- H interstitial in amorphous In-Si-O (In:Si = 5:1), mean value over the sites: DD-PBE0 (remark: a learned potential made the glass; not checked against measurements) Ec − E(+1/-1) (q = -1: hydride only) -0.69 eV
- O at an interstitial site in amorphous In-Ga-Zn oxide (In:Ga:Zn = 2:1:1 at. ratio), site hosting a peroxo group at defect charge 0, one O bound to two In (2.25, 2.34 Å) and the other to three In (2.23, 2.29, 2.30 Å): r²SCAN (remark: a learned potential made the glass; not checked against measurements, and a related check on crystals missed; a single hole may be bound too weakly; one site in one model; includes a lasting rearrangement of the glass) transition level ε(0/1−) measured down from the CBM 0.34 eV, transition level ε(1−/2−) measured down from the CBM 0.96 eV, acceptor ionization energy (0/1−) 0.70 eV, transition level ε(1−/2−) measured from the VBM 0.09 eV
- O at an interstitial site in amorphous In-Ga-Zn oxide (In:Ga:Zn = 3:1:1 at. ratio), site whose q = 0 relaxed structure is a peroxide, cation distances 1.99 Å (Zn) and 2.18 Å (In) for one O, 2.15, 2.24 and 2.64 Å (all In) for the other: r²SCAN (remark: a learned potential made the glass; not checked against measurements, and a related check on crystals missed; a single hole may be bound too weakly; one site in one model) transition level ε(0/1−) measured down from the CBM 0.00 eV, acceptor ionization energy (0/1−) 1.14 eV
- Cl on O's site in amorphous Ga-Zn oxide (Ga:Zn = 1:2), at an O site originally bonded to Ga at 1.85 Å, Zn at 2.01 Å, Zn at 2.01 Å, Zn at 2.10 Å: HISS (remark: a learned potential made the glass; not checked against measurements; one site in one model; one of its charges may have a lower form; may include the glass's own relaxation; the ion has left its site, so it's more like an interstitial near a neutral vacancy; includes a lasting rearrangement of the glass) transition level ε(1+/1−) measured down from the CBM 0.27 eV